PBEsol run on HfPd (Cmcm) finished: DOS within ~0.4 eV of EF = 0.720 states/eV per atom
LDA run on SrAs3 (C2/m) finished: DOS within ~0.4 eV of EF = 0.163 states/eV per atom
PBEsol run on Ti5VAu2 (P-4m2), v_Au^× defect, 32-atom cell finished: DOS within ~0.4 eV of EF = 1.085 states/eV per atom, spin polarization near EF = -0.20 %, net spin magnetization integrated over the cell = 0.710 μB, maximum spin magnetic moment on a single atom = 0.382 μB
SCAN+rVV10 run on EuPdP (P6_3/mmc) finished: DOS within ~0.4 eV of EF = 2.224 states/eV per atom, spin polarization near EF = 88.13 %, maximum spin magnetic moment on a single atom = 6.486 μB
r2SCAN run on TiTa2Ru5Al2 (P4/mmm), (101) surface plane, 12.1 Å film finished: DOS within ~0.2 eV of EF = 0.481 states/eV per atom
PBEsol run on Ti3AgAl4 (P2/m), W_Ti defect (next to 8 Al and 4 Ti), 16.7% W finished: DOS within ~0.4 eV of EF = 0.636 states/eV per atom
HSE06 run on Gd2OS2 (P21/c) finished: magnetization M = 2.80 μB/atom
r²SCAN+rVV10 run on Co2ZrSi2 (I4/mmm), Ga_Zr defect, 1 in 5 finished: substitution energy E_sub = 4.40 eV
PET-OMat-S (machine-learned potential) run on Co4CuGa5 (P4/mmm) finished: incompressibility = 149 GPa
HSE06 run on Y3PdZn2 (P4/mmm), V_Zn^× defect, 24-atom cell, from the pure elements (remark: doubtful: it includes the strain energy of another functional's geometry) finished: formation energy = 1.54 eV
HSE12s run on TaIr3 (R-3m) finished: DOS within ~0.4 eV of EF = 0.286 states/eV per atom
HSE06 run on ordered ZrRhSb0.75As0.25 (P-43m) finished: θD from the mean sound velocity = 359.4 K
HSE06 run on Ga2BN2P (Imm2) finished: a = 3.199 Å, unit cell dimension b = 9.281 Å, c = 4.672 Å, calculated density = 5.009 g/cm^3, average nearest-neighbor distance = 1.784 Å, minimum distance between any two atoms = 1.585 Å
r2SCAN run on Sc4Pd2CuIn (R-3m), (10-10) surface plane, 5.4 Å film finished: specific surface energy = 1.39 J/m^2
r2SCAN run on NbRhNi4 (F-43m) finished: DOS within ~0.4 eV of EF = 1.085 states/eV per atom
PBEsol run on KNaCd2Sb2 (P-3m1), Sr substituting for K, 1 in 4 finished: substitution energy E_sub = -0.71 eV